DFT results

| Crystal | Symmetry | Case | Method | Remark | ¹⁴N A-tensor eigenvalue of smallest magnitude [MHz] | ¹⁴N HFC principal value Aii (second largest in magnitude) [MHz] | Largest-magnitude principal value of the ¹⁴N hyperfine tensor [MHz] | Core contribution to A_iso(¹⁴N) [MHz] |
|---|---|---|---|---|---|---|---|---|
| wurtzite AlN | P63mc | Hf on Al's site next to interstitial H, charge +1, spin 1/2, about Cs symmetry, nucleus: N with 4 Al at 1.90 to 1.92 Å and 1 H at 2.05 Å, 2.05 Å from the atom with the most spin, mean of 2 alike | HSE06 hybrid DFT | this charge is never the stable one | 8.80 | 8.83 | 22.4 | -4.16 |